First-principles data

thortveitite-type Sc2Ge2O7 in C2/m, S substituting for O (site 2 of 3), 1 in 21
functional: HSE
theoretical largest energy gap near the Fermi level: 5.239 eV
theoretical HOMO-LUMO gap: 5.239 eV

Ca2SCl2 in R-3m, substitutional Se impurity at the S site (Se_S), 1/7 substitution
functional: r2SCAN+D3(BJ)
theoretical largest energy gap near the Fermi level: 4.066 eV
theoretical HOMO-LUMO gap: 4.066 eV

In5Al2Sb7 in Imm2, Sn substituting for Sb (site 3 of 4), 1 in 14
functional: r²SCAN
theoretical largest energy gap near the Fermi level: 0.227 eV
theoretical HOMO-LUMO gap: 0.000 eV

Al3GaAs4 in I-42m
functional: HSE
theoretical largest energy gap near the Fermi level: 2.119 eV
theoretical HOMO-LUMO gap: 2.119 eV
measured: Ga0.25Al0.75As (alloy, F-43m): band gap = 2.0 eV (300 K, indirect, Schottky barrier photoresponse)

Zr2HfS4Se2 in P-3m1, neutral antisite S on the Se sublattice (S_Se), 36-site supercell
functional: HISS+SOC
theoretical largest energy gap near the Fermi level: 1.482 eV
theoretical HOMO-LUMO gap: 1.482 eV

SnIn2Br2I2 in P-1, neutral antisite Sn on the In sublattice (Sn_In), 35-site supercell
functional: r²SCAN
theoretical largest energy gap near the Fermi level: 1.329 eV
theoretical HOMO-LUMO gap: 0.000 eV

Zn2Cd4SeTe5 in P1, substitutional Al impurity at the Cd site (Al_Cd) (site 3 of 4), 1/8 substitution
functional: r2SCAN+rVV10
theoretical largest energy gap near the Fermi level: 0.766 eV
theoretical HOMO-LUMO gap: 0.000 eV

TiSi6C7 in Imm2
functional: GGA-PBEsol
theoretical largest energy gap near the Fermi level: 1.144 eV
theoretical HOMO-LUMO gap: 1.144 eV